Within r2SCAN meta-GGA, the (0001) face of rhombohedral HgAl<sub>2</sub>O(BO<sub>3</sub>)<sub>2</sub> [R32, #155] (remark: may be polar) is found to have a surface energy σ of 1.4 J m⁻².
Within r2SCAN+rVV10, berlinite-type boron phosphate is found to have a heat of formation of -2.5 eV/atom.
trigonal Ni<sub>2</sub>Rh<sub>7</sub> [P-31m, #162] was studied in r2SCAN meta-GGA, where its total magnetic moment per atom equals 0.0 μB per atom.
The (151) face of orthorhombic FePt<sub>5</sub> [Cmmm, #65] was studied in r2SCAN+rVV10, where its workfunction equals 5.3 eV.
chalcopyrite BeSiAs2 [I-42d] was studied in r2SCAN meta-GGA, where its V/N equals 19 Å³ per atom.
orthorhombic YMoO<sub>3</sub> [Pnma, #62] was studied in r2SCAN+U with spin-orbit coupling, where its canting-induced net magnetic moment per magnetic atom equals 0.105 Bohr magnetons and its spin canting angle equals 2.13 degrees.
triclinic V<sub>2</sub>OF<sub>5</sub> [P1, #1] was studied in HSE06 hybrid DFT, where its computed band gap equals 2.9 eV.
The (100) face of anti-PbCl2-type rubidium sulfide was studied in r2SCAN meta-GGA, where its surface energy σ equals 0.3 J m⁻².
Within r2SCAN+rVV10, triclinic BaBS<sub>3</sub> [P1, #1] is found to have a density of 3.24 g/cc, a signed distance to the hull of all other phases (positive above) of 55 meV/atom and a cohesive energy of 4.84 eV/atom.
rhombohedral Rb<sub>6</sub>Li<sub>2</sub>MnW<sub>6</sub>O<sub>24</sub>·12H<sub>2</sub>O [R-3m, #166] was studied in r2SCAN+U+rVV10, where its B<sub>0</sub> equals 41 GPa.
monoclinic Bi<sub>2</sub>O<sub>2</sub>(SO<sub>4</sub>) [C2/c, #15] was studied in the RPA on the bulk modulus (on r2SCAN's orbitals), where its bulk modulus in the random-phase approximation equals 110 GPa.
zinc blende indium nitride was studied in the RPA on formation and cohesion (on r2SCAN's orbitals), where its E<sub>coh</sub> (RPA) equals 3.65 eV/atom. Experimentally, InN (P63mc) has a cohesive energy of 3.86 eV per atom (heats of formation).
The (112) face of orthorhombic BaIn<sub>2</sub> [Imma, #74] was studied in r2SCAN meta-GGA, where its workfunction equals 3.2 eV.
Within r2SCAN meta-GGA, tetragonal ScAsTe [P4/nmm, #129] is found to have a shear modulus of 38 GPa and an E of 96 GPa.
tetragonal Ti<sub>4</sub>GeSb<sub>2</sub> [I4/mcm, #140] was studied in r2SCAN meta-GGA (remark: the magnetic order is undecided), where its highest magnetic moment on any atom equals 0.40 Bohr magnetons, its μ_0M_s equals 0.00 T, its Fermi-level spin polarization magnitude equals 0.00 % and its energy by which FM order is favored over the best competing order equals -4 meV per magnetic atom.
monoclinic RbCu<sub>2</sub>S<sub>3</sub> [C2/m, #12] was studied in r2SCAN meta-GGA, where its relative mass loss Δm/m<sub>0</sub> for the first S removal step equals 3.1 %.
Within HSE06+D3, tetragonal TmAgS<sub>2</sub> [I4<sub>1</sub>md, #109] is found to have a heat of formation of -1.6 eV/atom.
hexagonal Ti<sub>5</sub>GaSb<sub>3</sub> [P6<sub>3</sub>/mcm, #193] was studied in r2SCAN meta-GGA, where its B<sub>0</sub> equals 124 GPa.
Within r2SCAN+rVV10, the (010) face of orthorhombic CdAlSbS [Pca2<sub>1</sub>, #29] is found to have a surface energy σ of 0.4 J m⁻².
The (110) surface of Sc3Ag4Al4 [Immm] was studied in r2SCAN meta-GGA, where its workfunction equals 3.9 eV.
The (111) surface of K2LiInF6 [Fm-3m] was studied in r2SCAN meta-GGA, where its surface energy σ equals 0.4 J m⁻².
Within r2SCAN+U, Ag5Cr2F12 [C2/m] is found to have a B<sub>0</sub> of 59 GPa.
Within r2SCAN meta-GGA, tetragonal LiAgAl<sub>2</sub>Se<sub>4</sub> [I-4, #82] is found to have a heat of formation of -1.0 eV/atom.
The (02-21) face of rhombohedral Lu<sub>2</sub>FeAl<sub>3</sub> [R-3m, #166] was studied in r2SCAN meta-GGA, where its workfunction equals 3.7 eV.